Calculated properties

| formula | symmetry | system | theory | remark | result |
|---|---|---|---|---|---|
| SrCa4O5 | C2/m, #12 | - | MACE-MPA-0 (machine-learned potential) | without LO-TO splitting | highest-frequency Γ mode without LO–TO splitting 450 cm-1 |
| Au5Ag4Sb | P3m1, #156 | at 4 GPa | HSE06 | - | cell volume per atom 20 A^3/atom |